beta-gallium oxide, interstitial O adjacent to Al at the Ga position (O_i–Al_Ga), Ga site (6 × O, 1.94–2.08 Å), q = -2 | r²SCAN (remark: such values missed their lab check) | O 1s initial-state CLS (binding-energy scale, perfect-crystal reference) of one atom at a distance of 0.6 Å from the defect centre -1.63 eV | O 1s initial-state CLS (binding-energy scale, perfect-crystal reference) of one atom at a distance of 2.0 Å from the defect centre -2.01 eV | initial-state ΔBE(O 1s) w.r.t. perfect crystal (one atom at r = 2.5 Å from defect center, 3rd highest value of 3 site types at this r) -1.20 eV | O 1s BE shift vs. defect-free bulk in the initial-state approximation (single atom 2.5 Å from the defect centre, 2nd highest in value of 3 environments at this distance) -0.76 eV | initial-state O 1s core-level binding-energy shift relative to the perfect crystal (single atom 2.5 Å from the defect center, highest value among 3 inequivalent sites at that distance) -0.65 eV | O 1s initial-state CLS (binding-energy scale, perfect-crystal reference) of one atom at a distance of 3.0 Å from the defect centre -0.76 eV
rutile SnO2 (P42/mnm), Ga on Sn's site, charge -1 | r²SCAN (remark: such values missed their lab check) | average change in oxygen 1s binding energy from its perfect-crystal value for 6 atoms 2.0 Å from the defect center (initial-state approximation) -0.73 eV | average change in oxygen 1s binding energy from its perfect-crystal value for 4 atoms 3.6 Å from the defect center (initial-state approximation) -0.35 eV
monoclinic zirconia, interstitial O adjacent to Si at the Zr position (O_i–Si_Zr), in the q = 0 charge state | r²SCAN (remark: such values missed their lab check) | O 1s initial-state CLS (binding-energy scale, perfect-crystal reference) of one atom at a distance of 2.8 Å from the defect centre -0.67 eV | O 1s initial-state CLS (binding-energy scale, perfect-crystal reference) of one atom at a distance of 2.9 Å from the defect centre -0.56 eV | O 1s initial-state CLS (binding-energy scale, perfect-crystal reference) of one atom at a distance of 3.2 Å from the defect centre 0.02 eV | initial-state ΔE_B(O 1s), defective minus perfect crystal, for a single atom 3.4 Å from the defect centre (lower signed value of 2 site types there) -0.12 eV | initial-state O 1s core-level binding energy shift relative to the pristine crystal for an atom 3.4 Å from the defect center (higher value of 2 inequivalent site types at that distance) 0.11 eV
alpha-Al2O3 (R-3c), La on Al's site next to a vacancy of O, charge 0 | r²SCAN (remark: such values missed their lab check) | initial-state ΔE_B(O 1s), defective minus perfect crystal, for a single atom 3.2 Å from the defect centre (lower signed value of 2 site types there) -0.54 eV | initial-state O 1s core-level binding energy shift relative to the pristine crystal for an atom 3.2 Å from the defect center (higher value of 2 inequivalent site types at that distance) 0.11 eV | average change in oxygen 1s binding energy from its perfect-crystal value for 2 atoms 3.3 Å from the defect center (initial-state approximation) 0.03 eV | O 1s initial-state CLS (binding-energy scale, perfect-crystal reference) of one atom at a distance of 4.5 Å from the defect centre -0.30 eV | O 1s initial-state CLS (binding-energy scale, perfect-crystal reference) of one atom at a distance of 4.9 Å from the defect centre -0.33 eV
monoclinic hafnium oxide, Y at the Hf position (Y_Hf), in the q = -1 charge state | r²SCAN (remark: such values missed their lab check) | initial-state ΔBE(O 1s) w.r.t. perfect crystal (one atom at r = 2.2 Å from defect center, 3rd highest value of 3 site types at this r) -0.62 eV | O 1s BE shift vs. defect-free bulk in the initial-state approximation (single atom 2.2 Å from the defect centre, 2nd highest in value of 3 environments at this distance) -0.52 eV | initial-state O 1s core-level binding-energy shift relative to the perfect crystal (single atom 2.2 Å from the defect center, highest value among 3 inequivalent sites at that distance) -0.43 eV | initial-state ΔE_B(O 1s) w.r.t. perfect crystal (avg. of 3 atoms at r = 2.3 Å from defect center, lower-valued of 2 site types at this r) -0.46 eV | initial-state O 1s core-level binding energy shift relative to the pristine crystal for an atom 2.3 Å from the defect center (higher value of 2 inequivalent site types at that distance) -0.34 eV | O 1s initial-state CLS (binding-energy scale, perfect-crystal reference) of one atom at a distance of 3.6 Å from the defect centre -0.21 eV
α-quartz silica (P3221), Ge at the Si position adjacent to Al at the Si position (Ge_Si–Al_Si), in the q = -1 charge state | r²SCAN (remark: such values missed their lab check) | O 1s initial-state CLS (binding-energy scale, perfect-crystal reference) of one atom at a distance of 0.7 Å from the defect centre -1.77 eV | O 1s initial-state CLS (binding-energy scale, perfect-crystal reference) of one atom at a distance of 2.3 Å from the defect centre -2.10 eV | O 1s initial-state CLS (binding-energy scale, perfect-crystal reference) of one atom at a distance of 2.4 Å from the defect centre -0.77 eV | O 1s initial-state CLS (binding-energy scale, perfect-crystal reference) of one atom at a distance of 2.7 Å from the defect centre -2.16 eV | O 1s initial-state CLS (binding-energy scale, perfect-crystal reference) of one atom at a distance of 2.8 Å from the defect centre -0.74 eV | O 1s initial-state CLS (binding-energy scale, perfect-crystal reference) of one atom at a distance of 2.9 Å from the defect centre -2.13 eV
HZO (HfZrO4) (Pc), N at the O position adjacent to F at the O position (N_O–F_O), polar o-phase, Hf/Zr on alternating (001) planes, q = +2, at sites O (2 Hf at 2.04–2.13 Å, 1 Zr at 2.17 Å) and O (2 Zr at 2.04–2.16 Å, 1 Hf at 2.13 Å) | r²SCAN (remark: such values missed their lab check) | O 1s initial-state CLS (binding-energy scale, perfect-crystal reference) of one atom at a distance of 1.8 Å from the defect centre 2.18 eV | O 1s initial-state CLS (binding-energy scale, perfect-crystal reference) of one atom at a distance of 2.5 Å from the defect centre 0.56 eV | O 1s initial-state CLS (binding-energy scale, perfect-crystal reference) of one atom at a distance of 2.6 Å from the defect centre 0.31 eV | O 1s initial-state CLS (binding-energy scale, perfect-crystal reference) of one atom at a distance of 2.7 Å from the defect centre 0.40 eV | initial-state ΔE_B(O 1s), defective minus perfect crystal, for a single atom 3.2 Å from the defect centre (lower signed value of 2 site types there) 0.44 eV | initial-state O 1s core-level binding energy shift relative to the pristine crystal for an atom 3.2 Å from the defect center (higher value of 2 inequivalent site types at that distance) 0.51 eV
IGZO (InGaZnO4) (P2/m), F at an interstitial site adjacent to F at an interstitial site (F_i–F_i), 0 charge state, on the oxygen site having 2 bonds to gallium of 1.89–1.90 Å and 2 to zinc of 1.99–2.34 Å, gallium and zinc arranged in rows | r²SCAN (remark: such values missed their lab check) | O 1s initial-state CLS (binding-energy scale, perfect-crystal reference) of one atom at a distance of 3.2 Å from the defect centre -0.27 eV | O 1s initial-state CLS (binding-energy scale, perfect-crystal reference) of one atom at a distance of 3.5 Å from the defect centre -0.23 eV | O 1s initial-state CLS (binding-energy scale, perfect-crystal reference) of one atom at a distance of 3.9 Å from the defect centre -0.16 eV | O 1s initial-state CLS (binding-energy scale, perfect-crystal reference) of one atom at a distance of 5.2 Å from the defect centre -0.19 eV
cuprite cuprous oxide, H at an interstitial site (H_i), in the q = +1 charge state | r²SCAN (remark: such values missed their lab check) | O 1s initial-state CLS (binding-energy scale, perfect-crystal reference) of one atom at a distance of 1.4 Å from the defect centre 0.60 eV | O 1s initial-state CLS (binding-energy scale, perfect-crystal reference) of one atom at a distance of 1.7 Å from the defect centre 1.33 eV | O 1s initial-state CLS (binding-energy scale, perfect-crystal reference) of one atom at a distance of 3.1 Å from the defect centre 1.13 eV
bixbyite indium oxide, F at the O position adjacent to C at the O position (F_O–C_O), in the q = +1 charge state | r²SCAN (remark: such values missed their lab check) | initial-state ΔE_B(O 1s), defective minus perfect crystal, for a single atom 5.4 Å from the defect centre (lower signed value of 2 site types there) 0.60 eV | initial-state O 1s core-level binding energy shift relative to the pristine crystal for an atom 5.4 Å from the defect center (higher value of 2 inequivalent site types at that distance) 0.70 eV | O 1s initial-state CLS (binding-energy scale, perfect-crystal reference) of one atom at a distance of 5.5 Å from the defect centre 0.53 eV
zinc oxide (ZnO), S at the O position adjacent to Ag at the Zn position (S_O–Ag_Zn), in the q = -1 charge state | r²SCAN (remark: such values missed their lab check) | initial-state ΔE_B(O 1s) w.r.t. perfect crystal (avg. of 2 atoms at r = 2.7 Å from defect center, lower-valued of 2 site types at this r) -0.99 eV | initial-state O 1s core-level binding energy shift relative to the pristine crystal for an atom 2.7 Å from the defect center (higher value of 2 inequivalent site types at that distance) -0.89 eV | O 1s initial-state CLS (binding-energy scale, perfect-crystal reference) of one atom at a distance of 3.2 Å from the defect centre -0.36 eV | average change in oxygen 1s binding energy from its perfect-crystal value for 2 atoms 4.4 Å from the defect center (initial-state approximation) -0.26 eV | O 1s initial-state CLS (binding-energy scale, perfect-crystal reference) of one atom at a distance of 5.0 Å from the defect centre -0.52 eV | O 1s initial-state CLS (binding-energy scale, perfect-crystal reference) of one atom at a distance of 5.3 Å from the defect centre -0.47 eV
sinoite (disilicon dinitride oxide), vacancy on the Si sublattice adjacent to an O-on-N antisite (V_Si–O_N), in the q = -3 charge state | r²SCAN (remark: such values missed their lab check) | O 1s initial-state CLS (binding-energy scale, perfect-crystal reference) of one atom at a distance of 0.9 Å from the defect centre -2.11 eV | O 1s initial-state CLS (binding-energy scale, perfect-crystal reference) of one atom at a distance of 2.0 Å from the defect centre -1.87 eV | N 1s initial-state CLS (binding-energy scale, perfect-crystal reference) of one atom at a distance of 2.1 Å from the defect centre -1.90 eV | O 1s initial-state CLS (binding-energy scale, perfect-crystal reference) of one atom at a distance of 2.2 Å from the defect centre -1.85 eV | N 1s initial-state CLS (binding-energy scale, perfect-crystal reference) of one atom at a distance of 2.7 Å from the defect centre -4.02 eV | N 1s initial-state CLS (binding-energy scale, perfect-crystal reference) of one atom at a distance of 3.0 Å from the defect centre -3.87 eV
tetragonal strontium titanate (I4/mcm), H at an interstitial site adjacent to a vacancy on the Sr sublattice (H_i–V_Sr), in the q = -1 charge state | r²SCAN (remark: such values missed their lab check) | average change in oxygen 1s binding energy from its perfect-crystal value for 2 atoms 4.5 Å from the defect center (initial-state approximation) 0.24 eV | average change in oxygen 1s binding energy from its perfect-crystal value for 3 atoms 4.7 Å from the defect center (initial-state approximation) -0.10 eV | O 1s initial-state CLS (binding-energy scale, perfect-crystal reference) of one atom at a distance of 4.9 Å from the defect centre -0.10 eV